Simulation summary

Hf5Si (R32), on the lattice of Ti5Si / r2SCAN+rVV10 / theoretical bandgap energy 0.00 eV
gallium monosulfide (GaS) (R-3m), -1% uniaxial strain along [11-20] / PBEsol on HSE06 bands+SOC / orientation-averaged electron mobility at 300 K 83.53 cm² V⁻¹ s⁻¹ / electron mobility along the stress direction at 300 K 53.80 cm² V⁻¹ s⁻¹ / average μe perpendicular to the stress direction at T = 300 K 98.39 cm² V⁻¹ s⁻¹ / p-type carrier mobility at 300 K (orientational average) 65.06 cm² V⁻¹ s⁻¹ / longitudinal hole mobility μh (along the stress, T = 300 K) 18.20 cm² V⁻¹ s⁻¹ / μp (⊥ stress, avg., 300 K) 88.49 cm² V⁻¹ s⁻¹; vs experimental value: unstrained GaS (P63/mmc): electron mobility = 12 cm²/(V s) (Hall mobility), hole mobility = 80 cm²/(V s)
CuSi (Immm), at 5 GPa / HSE06 / V/N 13.6 Å3/atom
MgYPt2 (P4/mmm) / PET-MAD-S 1.6 (machine-learned potential) (remark: without LO-TO splitting) / highest optical phonon frequency at Γ 292 1/cm
ZnNiAgSr (R3m) / MS2 / average DOS within approximately ±0.2 eV of the Fermi level 0.529 states/eV per atom / average band velocity magnitude at EF 5.029 10⁵ m/s
Ba2Sr2AsSbI2 (P2/m) / r2SCAN (remark: doubtful) / reciprocal of the direction-averaged inverse hole effective mass 0.740 m0
MgInAlO4 (R3m), +2% uniaxial strain along [0001] / PET-MAD-S 1.6+D3(BJ) (machine-learned potential) / total energy per atom referenced to zero strain 3.072 meV/atom / σ (uniaxial, tension positive) 4.394 GPa
CdCaSrBa2 (P4/mmm) / HISS+SOC / average DOS within approximately ±0.2 eV of the Fermi level 1.369 states/eV per atom
Ag2SnH6 (Fm-3m) / PET-OMat-S (machine-learned potential) / V/N 11.2 Å3/atom
SnInAg2Sb2 (Cm) / optB88-vdW / V/N 25.6 Å3/atom
AuAgLa2 (R3m) / WC / average DOS within approximately ±0.2 eV of the Fermi level 1.293 states/eV per atom / average band velocity magnitude at EF 1.846 10⁵ m/s
KAgCdSeS (P-1) / PBEsol / formation energy from the elements -0.64 eV per atom
ordered KBaAs0.5P0.5 (P-4m2) / r2SCAN / εs 9.8
CoTiSi (P-62m), +2.4% uniaxial strain along [11-20] / PET-MAD-S 1.6 (machine-learned potential) (remark: without LO-TO splitting) / highest optical phonon frequency at Γ 434 1/cm
Ag2CdSiS4 (Pmn21), -0.8% biaxial strain in the (010) plane / PET-OMAD-S+D3(BJ) (machine-learned potential) (remark: without LO-TO splitting) / highest optical phonon frequency at Γ 532 1/cm
ZrSrO2Se (P4mm) / PBEsol / formation energy from the elements -2.84 eV per atom
BiNb2K3O9 (P-3m1) / vdW-DF3-opt1 / V/N 13.3 Å3/atom
CuMgSr (P4/nmm) / r2SCAN+SOC / formation energy from the elements -0.03 eV per atom
CdBeGe2As4 (I-4), +1% uniaxial strain along [001] / PBEsol / frequency of the lowest Γ-point optical mode (negative values denote imaginary frequencies) 63.97 1/cm
Cd3HgS2Se2 (R3m), +2% biaxial strain in the (10-10) plane / PET-MAD-S 1.6 (machine-learned potential) / total energy per atom referenced to zero strain 4.854 meV/atom / mean in-plane normal stress in the tension-positive convention 1.404 GPa
Pt3ZrS8 (P-3m1) / HSE06+D3(BJ) / C13 28.56 GPa / C33 41.76 GPa / C44 22.37 GPa / ν_VRH 0.252
MoNb7Ta4 (I4/mmm) / HSE06 / V/N 17.7 Å3/atom
GaRuSr2 (R3m), +1.5% biaxial strain in the (0001) plane / WC+SOC / average DOS within approximately ±0.2 eV of the Fermi level 0.840 states/eV per atom / average band velocity magnitude at EF 3.469 10⁵ m/s
Zn2Mg3Cu (Amm2) / PET-OMat-S (machine-learned potential) / Hill shear modulus 22.69 GPa / isotropic Young's modulus in the Voigt–Reuss–Hill (VRH) scheme 57.89 GPa / ν_VRH 0.276 / longitudinal acoustic velocity (polycrystalline average) 4.253 km/s / transverse elastic wave velocity in the polycrystal 2.366 km/s / Debye characteristic temperature from elastic data 298.0 K